Computed values

* KO3I [P21/m], (010) surface, 12.7 Å film: HSE06@PBE theoretical smallest direct gap 4.662 eV; vs experiment: bulk KO3I (P1): optical gap 4.02 eV (single crystal, 298 K, optical absorption edge)
* Al2Au4YMg [R-3m], neutral gold-site vacancy (14-fold site), 32-atom host supercell: SCAN+rVV10 density of states within about 0.4 eV of the Fermi level 0.365 states/eV per atom